Calculated properties

1. MgHfFe4 [No. 216], Os-for-Fe substitution (Os_Fe), 1/16 substitution: TM density of electronic states g(E) within roughly 0.4 eV on either side of the Fermi level 0.765 states/eV per atom, spin polarization near EF -3.36 %, total magnetic moment per cell 23.28 Bohr magnetons, maximum local spin moment 1.816 Bohr magnetons